Compound  Symmetry  Method  Remark  Result
Ta-Au compound Ta₂Au  Fmmm  G₀W₀@r2SCAN  -  excited-electron lifetime at 2 eV from one-shot GW 8.4 fs; hot-electron inelastic mean free path at 2 eV calculated with G0W0 5.6 nm; hot-electron inelastic mean free path at 5 eV calculated with G0W0 0.9 nm; inelastic lifetime τ of 2 eV holes in the G0W0 approximation 5.0 fs; hole IMFP at 2 eV (G0W0) 2.0 nm
TbAlH6  R-3  r2SCAN  4f moments left out  net magnetization 0.00 μB/atom